Calculated properties

Formula; Space group; Functional; Re(ε) at 633 nm; Imaginary part of the dielectric constant at a wavelength of 633 nm
AuIn2Zr; P4/mmm, tetragonal; DFT-r2SCAN; 11; 24
Ga3NiY2; P3m1, trigonal; DFT-r2SCAN; 3.8; 25
BiPd2Sr; R-3m, rhombohedral; r²SCAN+rVV10; -4.8; 12
Ca3LaTe6Y2; C2/m, monoclinic; r²SCAN+rVV10; 2.8; 1.9
HfInMn4; F-43m, cubic; DFT-r2SCAN; -1.6; 25
Pd6SiZn; I4/mmm, tetragonal; DFT-r2SCAN; -7.3; 16
Sc6Ir5Zn; Immm; DFT-r2SCAN; -7.3; 11
Al2BaCu2Ga; Cmcm, orthorhombic; DFT-r2SCAN; 2.0; 28
S7Tm5; C2/m, monoclinic; DFT-r2SCAN; 4.2; 1.6
AlCu5; Amm2, orthorhombic; DFT-r2SCAN; -16; 11
Al2CoPd; P4/mmm, tetragonal; DFT-r2SCAN; 0.43; 7.5
Cu4Ga4Sr3; I-43m, cubic; DFT-r2SCAN; -2.5; 20
AlBaGe2Zn; I-4m2, tetragonal; DFT-r2SCAN; 9.5; 11
HfRh4Sc2Zn; R-3m, rhombohedral; DFT-r2SCAN; -2.7; 13
Cu2In3Y; P6/mmm, hexagonal; DFT-r2SCAN; -8.4; 30
Li9Ge4; Cmcm; DFT-r2SCAN; 1.7; 7.7
ScZrRuGa; P4mm; DFT-r2SCAN; 3.7; 30
LaPt4Si12; Im-3, cubic; DFT-r2SCAN; 2.2; 11
Eu3Ag2; P4/mbm; DFT-r2SCAN; -6.2; 11
Ba2Sn3Ge2; C2/m; DFT-r2SCAN; 5.9; 19
Cu3RhY4; Pmm2, orthorhombic; DFT-r2SCAN; -6.6; 14
LaRhSi2Tc; I-4m2, tetragonal; DFT-r2SCAN; 8.0; 22
Ba5I4Pb; I4/m, tetragonal; r²SCAN+rVV10; 1.3; 5.1
AlCuMg14; P-6m2, hexagonal; DFT-r2SCAN; -34; 13
PdGe; P63/mmc; DFT-r2SCAN; -7.9; 12
α-PTa3; -; DFT-r2SCAN; 3.7; 25
Al4Sr; I4/mmm, tetragonal; DFT-r2SCAN; 5.0; 33
BiHgIn2; Fm-3m, cubic; r²SCAN+rVV10; 7.3; 49
As16Te3; R-3m, rhombohedral; r²SCAN+rVV10; 7.8; 35
AlCCo2Sc; Cmcm, orthorhombic; DFT-r2SCAN; 1.6; 17
Pd5Cu2Ga; Pbam; DFT-r2SCAN; -8.1; 17
Ni4Sr3Zn4; I-43m, cubic; DFT-r2SCAN; -6.0; 11